compound & theory & remark & Allen-Feldman thermal conductivity at 300 K [W/(m K)] & thermal diffusivity at 300 K [mm²/s] \\
\hline
amorphous Al49P30B21 oxide & r²SCAN+rVV10 & a learned potential made the glass; this method failed its lab check; its conductivities tend to be low & 0.826 & 0.424 \\
amorphous ITZO (Sn:In:Zn = 45:42:13) & r²SCAN+rVV10 & a learned potential made the glass; this method failed its lab check; its conductivities tend to be low & 0.825 & 0.327 \\
amorphous Te$_{25}$O$_{62.5}$Li$_{9.4}$Nb$_{3.1}$ & r²SCAN+rVV10 & a learned potential made the glass; this method failed its lab check; its conductivities tend to be low & 0.548 & 0.257 \\
amorphous indium-germanium-arsenic-selenium (16 at.% In, 19 at.% Ge, 5 at.% As and 60 at.% Se) & r²SCAN+rVV10 & a learned potential made the glass; this method failed its lab check; its conductivities tend to be low & 0.176 & 0.127 \\
amorphous Hf-Al-Zr-O (cation ratio Hf:Al:Zr = 64:29:7) & r²SCAN+rVV10 & a learned potential made the glass; this method failed its lab check; its conductivities tend to be low & 0.872 & 0.343 \\
amorphous ZTO (Zn:Sn = 60:40) & r²SCAN+rVV10 & a learned potential made the glass; this method failed its lab check; its conductivities tend to be low & 0.830 & 0.313 \\
amorphous B$_{0.263}$C$_{0.5}$N$_{0.237}$:H (24 at.% H, 3.118 g/cm3) & r²SCAN+rVV10 & a learned potential made the glass; the glass is under strong stress; this method failed its lab check; its conductivities tend to be low & 2.00 & 0.890 \\
amorphous arsenic-antimony-tellurium (34 at.% As, 8 at.% Sb and 58 at.% Te) & r²SCAN+rVV10 & a learned potential made the glass; this method failed its lab check; its conductivities tend to be low & 0.140 & 0.114 \\
amorphous Zn42Ge30W20In8 oxide & r²SCAN+rVV10 & a learned potential made the glass; this method failed its lab check; its conductivities tend to be low & 0.603 & 0.261 \\
amorphous Hf-Al-Si-O (cation ratio Hf:Al:Si = 74:19:7) & r²SCAN+rVV10 & a learned potential made the glass; this method failed its lab check; its conductivities tend to be low & 0.825 & 0.325 \\
amorphous Hf$_{19.4}$Al$_{10.1}$Zr$_{5.8}$La$_{3.5}$O$_{42.3}$N$_{19}$ & r²SCAN+rVV10 & a learned potential made the glass; this method failed its lab check; its conductivities tend to be low & 0.784 & 0.326 \\
amorphous Y/La-doped HfO$_2$ (18 cation % Y and 6 cation % La) & r²SCAN+rVV10 & a learned potential made the glass; this method failed its lab check; its conductivities tend to be low & 0.855 & 0.338 \\
amorphous SiN$_{0.471}$ (2.447 g/cm3) & r²SCAN+rVV10 & a learned potential made the glass; this method failed its lab check; its conductivities tend to be low & 0.846 & 0.478 \\
an amorphous solid of 70.5% SiO2, 10.4% CaO, 13.2% Na2O, 5.9% MgO by moles & r²SCAN+rVV10 & a learned potential made the glass; this method failed its lab check; its conductivities tend to be low & 0.818 & 0.422 \\
amorphous Si$_{26.8}$Al$_{8.5}$O$_{61.5}$N$_{3.2}$ & r²SCAN+rVV10 & a learned potential made the glass; this method failed its lab check; its conductivities tend to be low & 0.948 & 0.535 \\
amorphous Ta55Al45 oxide & r²SCAN+rVV10 & a learned potential made the glass; this method failed its lab check; its conductivities tend to be low & 0.751 & 0.329 \\